Computed values

With r2SCAN+rVV10, we obtain for tetragonal Na2NiN6H14 (I4/m, No. 87) a zz component of the Na electric-field-gradient tensor in its principal axis system of -0.61 ×10²¹ V/m², a Na-site field-gradient asymmetry parameter of 0.56, a Na quadrupolar coupling magnitude of 1.54 MHz, a highest zero-field quadrupole resonance frequency of the Na nuclei of 0.811 MHz, a zz component of the Ni electric-field-gradient tensor in its principal axis system of -11.4 ×10²¹ V/m² and a Ni-site field-gradient asymmetry parameter of 0.00.
With r2SCAN+rVV10, we obtain for triclinic C13H18ClNO (P-1, No. 2) a zz component of the O electric-field-gradient tensor in its principal axis system of -14.3 ×10²¹ V/m², an O-site field-gradient asymmetry parameter of 0.19, an O quadrupolar coupling magnitude of 8.87 MHz, a highest zero-field quadrupole resonance frequency of the O nuclei of 2.64 MHz, a zz component of the N electric-field-gradient tensor in its principal axis system of -13.4 ×10²¹ V/m² and a N-site field-gradient asymmetry parameter of 0.68.
With r2SCAN+U+rVV10, we obtain for triclinic AuCuRbCl6 (P1, No. 1) a zz component of the Rb electric-field-gradient tensor in its principal axis system of 3.74 ×10²¹ V/m², a Rb-site field-gradient asymmetry parameter of 0.95, a Rb quadrupolar coupling magnitude of 12.1 MHz, a highest zero-field quadrupole resonance frequency of the Rb nuclei of 6.88 MHz, a zz component of the Cu electric-field-gradient tensor in its principal axis system of -11.2 ×10²¹ V/m² and a Cu-site field-gradient asymmetry parameter of 0.21.
With r2SCAN+U, we obtain for orthorhombic PdNiMgO4 (Imma, No. 74) a zz component of the Mg electric-field-gradient tensor in its principal axis system of 0.92 ×10²¹ V/m², a Mg-site field-gradient asymmetry parameter of 0.95, a Mg quadrupolar coupling magnitude of 4.42 MHz, a highest zero-field quadrupole resonance frequency of the Mg nuclei of 1.18 MHz, a zz component of the Ni electric-field-gradient tensor in its principal axis system of 6.39 ×10²¹ V/m² and a Ni-site field-gradient asymmetry parameter of 0.10.